Simulation summary

Mo((CH₃)₃CN)2(N(CH₃)₂)2/NH₃ thermal ALD process for Mo on Mo(111), doses: 10 Pa for 2 s then 100 Pa for 10 s, with 5 s purges
functional: a mean-field microkinetic model on rev-vdW-DF2 (worse than guessing on published processes)
remark: this model missed its lab check; the model has no sink for the precursor's carbon, so any that stays limits growth; saturation is unsure, as dense layers rebuild the surface; no growth of Mo, with solid C favoured; that may be false, as this functional puts deposition too far uphill
net growth per cycle (GPC) of Mo at 100 °C: 0.00 atoms/nm²
net growth per cycle (GPC) of Mo at 200 °C: 0.00 atoms/nm²

thermal ALD of Mo₃Si on Si-terminated Mo₃Si(110) using Mo(C₆H₆)₂, Si₂Cl₆ and H₂ in sequence, doses: 10 Pa for 2 s then 100 Pa for 10 s then 100 Pa for 10 s, with 5 s purges
functional: a mean-field microkinetic model on RPBE//rev-vdW-DF2 (worse than guessing on published processes)
remark: this model missed its lab check; the model has no sink for the precursor's carbon, so any that stays limits growth; some by-products' volatility is assumed; no growth of Mo3Si; that may be false, as this functional puts deposition too far uphill
net growth per cycle (GPC) of Mo at 400 °C: 0.00 atoms/nm²
net growth per cycle (GPC) of Si at 400 °C: 0.00 atoms/nm²

thermal MoSi₂ ALD cycle MoF₆/purge/SiH₃Cl/purge on Si-terminated hex-MoSi₂(101̄1), doses: 10 Pa for 2 s then 100 Pa for 10 s, with 5 s purges
functional: a mean-field microkinetic model on rev-vdW-DF2 (worse than guessing on published processes)
remark: this model missed its lab check; some by-products' volatility is assumed; saturation is unsure, as dense layers rebuild the surface; self-limited growth; the amount may depend on the film's assumed reach
net growth per cycle (GPC) of Mo at 300 °C: 6.6 atoms/nm²
net growth per cycle (GPC) of Si at 300 °C: 12 atoms/nm²
net growth per cycle (GPC) of Mo at 400 °C: 15 atoms/nm²
net growth per cycle (GPC) of Si at 400 °C: 30 atoms/nm²